DFT results

With r2SCAN, we obtain for the cobalt silicide CoSi2 (Fm-3m) (cubic fluorite phase, [111] tensile loading, zero lateral and shear stresses) (remark: the structure may change to another form before the highest stress) a volume change at 22.5% tensile strain of 10.5 %.
Calculations on interstitial C at the Σ75 (3 -4 0)/(2 -11 10) 52.2° asymmetric grain boundary in CsCl-type RuAl (ML-potential energy ranking 89 of 125 (1 = lowest energy), solute loading 0.75 atoms per nm²) with PBEsol (remark: not checked against measurements) yield a ΔE_seg relative to the lowest-energy bulk site in RuAl (negative values favor segregation) of 0.57 eV.
Calculations on a N interstitial neighboring Ti incorporated on the Hf sublattice (N_i–Ti_Hf) in monoclinic HfO2 (P21/c) (q = +1, point group C1) with RPBE at r2SCAN's lattice yield an average distance between the defect N atom and 2 neighboring O atoms of 1.463 Å.
With r2SCAN+rVV10//rev-vdW-DF2, we obtain for the dissociation of adsorbed C2H4 into 2 adsorbed CH2 on Si-terminated PtSi(011) (lattice parameters b < a < c) (remark: the same calculation in rev-vdW-DF2 missed its lab check) a forward barrier Ea,fwd, referenced to the adsorbed reactant of 2.39 eV and an apparent activation energy relative to the gas-phase reactant of 0.25 eV.
Calculations on W incorporated on the Al sublattice (W_Al) in zinc-blende AlAs (F-43m) (defect density 1e20 cm-3, +1 charge state, 2 unpaired spins, electron-phonon scattering not included) with HSE06 (partly with r2SCAN force constants) + T-matrix and Boltzmann transport (remark: the same calculation in r2SCAN missed its lab check on dopants that give free carriers; the defect's scattering is probably a little low; leaves out scattering by the defect's spin or reorientation) yield a decrease in the lattice contribution to the thermal conductivity at 300 K of 70 % and a thermal resistivity increment ΔW (300 K) of 23 m K/kW.
Calculations on an O atom (bonded to 3 Ga; to 1 In and 3 Ga without the defect; 3.28 Å from the defect) at an O vacancy (charge +2; the missing O was bonded to 1 In and 2 Ga; nearest metals Ga at 2.4 Å, In at 2.5 Å, Ga at 2.9 Å, Ga at 2.9 Å and Ga at 3.3 Å) in amorphous In-Ga-Zn-O (In:Ga:Zn = 1:4:1) with HSE06 on r2SCAN geometries (remark: such values missed their lab check; a learned potential made the glass) yield a ¹⁷O quadrupolar coupling constant C_Q of -3.33 MHz.
Calculations on an ordered alloy with B on 1 of 16 Si sites in Si (Fd-3m) (neutral Si15B supercell, space group F-43m, uniaxial tension along [111], all other stress components relaxed) with HSE06 on r2SCAN geometries (remark: not checked against measurements; a rough estimate, from a coarse k-mesh; earlier instabilities weren't tested) yield an ideal tensile strength (ITS) estimate at the critical strain from r2SCAN of 23.5 GPa.
With rev-vdW-DF2//r2SCAN+rVV10, we obtain for bis(cyclopentadienyl)dimethylhafnium adsorbed on a full inhibitor layer of acetylacetone (enol) (bound by Hacac + NH2* → C5H7O2* + NH3; 3.4 per nm²), less one molecule per cell, on amorphous Si3N4 with 4.3 NH2 and 4.3 NH per nm² (1.16 nm² cell) (remark: not checked against measurements; one patch of a glass that a learned potential made; the slab has a lower form) a ΔE_ads for the molecularly adsorbed state (negative = stable) of -0.70 eV.
With rev-vdW-DF2, we obtain for the reaction Sc(cyclo[CCHCHCHCH])* → Sc* + cyclo[CCHCHCHCH]* on Al/Sc-terminated Al3Sc(111) (remark: this method puts whole depositions too far uphill) a reaction energy with each species adsorbed separately of 1.20 eV.
With PBEsol, we obtain for interstitial H in 2H-WS2 (P63/mmc) (2H polytype, at the measured lattice, charge +1, D3h symmetry) an average distance between the defect H atom and 3 neighboring W atoms of 1.851 Å.
With r2SCAN on r2SCAN+rVV10 geometries, we obtain for a Pca2_1 Hf0.5Zr0.5O2 (100) slab in vacuum (6 cation layers) (polar axis [001], Hf planes alternating with Zr planes, NH-for-O substitution at a coverage of 2 per 26 Å² on each surface) (remark: not checked against measurements) a surface energy (mean of both faces, relative to the crystal and free NH3 and H2O at 0 K) of 3.02 J m⁻², an energy with respect to the bulk monoclinic (P21/c) phase and isolated NH3 and H2O molecules at 0 K of 854.9 meV per cation, a ΔE_bulk of the parent phase relative to the m-phase (P21/c) of 54.6 meV per cation and an energy per O-to-NH exchange on the clean film by reaction with NH3 and loss of H2O (products minus reactants) of 1.126 eV.
With r2SCAN, we obtain for an O atom (bonded to 1 Ga and 3 Zn; 2.78 Å from the defect) at interstitial H (charge -1; as a hydroxyl; nearest metals Zn at 2.4 Å, Ga at 2.4 Å, Zn at 2.4 Å, Zn at 2.7 Å and Zn at 2.7 Å) in amorphous ternary oxide containing gallium and zinc in a mole ratio of 1 to 2 (remark: not checked against measurements; a learned potential made the glass; metals trap two of the electrons, and in HSE06 such forms are almost never as stable as charge +1; without the cell's charged background, about 0.2 eV higher per unit of positive charge; with the core hole its sign may differ) an O 1s BE shift (initial state only) vs. mean O BE of the defect-free film of -0.29 eV and an O 1s BE shift (initial state only, same atom, defective minus pristine) of -0.23 eV.